Computed values

compound  system  method  remark  result
the reaction Ru(EtCp)(dmpd)* → Ru(dmpd)* + (EtCp)* on Ru(10-11)  dmpd: 2,4-dimethylpentadienyl  RPBE//rev-vdW-DF2  a lower path, on which other bonds change too, may exist; DFT didn't follow the whole path  transition-state energy relative to the gas-phase reactant 1.70 eV
the reaction Ir(hfac)(CO)2* → Ir(hfac)(CO)* + CO* on Ir(111) precovered with 5.6 NH per nm²  1.61 nm² cell, hfac: hexafluoroacetylacetonate  r²SCAN+rVV10//rev-vdW-DF2  the same calculation in rev-vdW-DF2 missed its lab check on clean surfaces' barriers; the layer has a lower arrangement that the search missed; the barrier may be too high, as the path starts above the reactants' lowest state; counts from the reactant's rearranged layer; the top may be too high, as its layer is in a higher form than the reactant's; the search may have missed a lower arrangement of the layer  transition-state energy relative to the gas-phase reactant -2.46 eV; E_TS(covered) − E_TS(clean), both relative to the gas phase 0.88 eV
MoO2Cl2* → MoOCl2* + O* on Mo(110) already carrying 14.3 × 10¹⁴ Al adatoms/cm²  1.12 nm² cell  rev-vdW-DF2  this method missed its lab check on clean surfaces' barriers  transition-state energy relative to the gas-phase reactant -3.03 eV; E_TS(covered) − E_TS(clean), both relative to the gas phase 1.67 eV
CH3CH2I* → CH3CHI* + H* on Rh(111) already carrying 6.0 × 10¹⁴ Cl adatoms/cm²  1.01 nm² cell  optB88-vdW//rev-vdW-DF2  the same calculation in rev-vdW-DF2 missed its lab check on clean surfaces' barriers; any barrier to entering the layer is left out  transition-state energy relative to the gas-phase reactant -0.04 eV